{"compound": "SiH3F(ads) → SiH3(ads) + F(ads) on Ni-terminated δ-Ni2Si(100) (axes b < a < c)", "method": "harmonic transition-state theory on optB88-vdW//rev-vdW-DF2", "remark": "the same calculation in rev-vdW-DF2 missed its lab check on barriers; it probably has a faster way to split; only an estimate, as no saddle converged", "decadic logarithm of the forward rate coefficient in s⁻¹ at 200 °C": 3.0, "decadic logarithm of the forward rate coefficient in s⁻¹ at 300 °C": 4.6, "decadic logarithm of the forward rate coefficient in s⁻¹ at 400 °C": 5.8, "base-10 logarithm of the per-site reverse rate constant in s⁻¹ at 300 °C and unit coverages": 7.1, "log₁₀ of the surface reaction probability per collision from the gas phase at 300 °C": 0.0}
{"compound": "amorphous Si3N4 surface with 4.3 NH2 and 4.3 NH groups per nm² after MoO2Br2 reacts with N-H* to form N-MoO2Br* and release HBr", "system": "reaction MoO2Br* + H2 → MoHO2* + HBr, simulation cell cross-section 1.16 nm²", "method": "ωB97M-V//r2SCAN+rVV10", "remark": "not checked against measurements; its edge-sharing tetrahedra may be unusually reactive; one patch of a glass that a learned potential made; the adsorbed by-product has given its proton to another atom; the precursor's own reaction is doubtful; the slab has a lower form", "reaction energy from the separated reactants to the adsorbed products [eV]": 0.39, "gaseous product desorption energy [eV]": 0.87}
{"compound": "hydroxylated α-Al2O3 (0001) facet with bridge-bonded OH at a surface concentration of 15.3/nm²", "system": "surface O atom (bonded to H and Al, and to W of the adsorbate; donating an H bond to O; 0.5 Å above the adsorbate-free surface's top heavy atom) beside intact adsorbed WF6, surface concentration Γ = 0.73 nm⁻²", "method": "PBEsol ΔSCF on r2SCAN+rVV10 geometries", "remark": "its lab check passed, but had no case like this; a bond of the surface opens", "BE(O 1s) relative to E_vac of the surface prior to adsorption (single-line experimental calibration) [eV]": 536.50, "O 1s chemical shift referenced to the substrate's own O 1s line [eV]": 2.16}
{"compound": "aluminum nitride", "system": "S in an interstitial position (S_i), at the global minimum of its migration energy profile", "method": "r²SCAN", "remark": "not checked against measurements", "relaxation volume ΔV_rel of the 0 charge state [Å^3]": 19.0}